First-principles data

Crystal & System & Theory & Remark & Thermodynamic charge-state transition energy (+1/0) measured from the valence band top of amorphous In$_3$GaZn$_2$O$_8$ [eV] \\
\hline
V_O–2H complex near the interface of a-Al$_2$O$_3$ on a-In$_3$GaZn$_2$O$_8$ & 5.2 Å into the a-Al$_2$O$_3$ from interface 1 & HISS & one site in one model; a metastable level in HSE06; the same calculation in HSE06 missed its lab check & 2.07 \\